According to ωB97M-V//ωB97X-D3(BJ), the post-reaction complex of the ligand exchange Al(CH3)2Cl + SiH2Cl2 → Al(CH3)Cl2 + SiH2ClCH3 in the gas phase (singlet spin state) (remark: not checked against measurements) has a H_rel (298 K, separated reactants as zero) of -117.9 kJ mol⁻¹.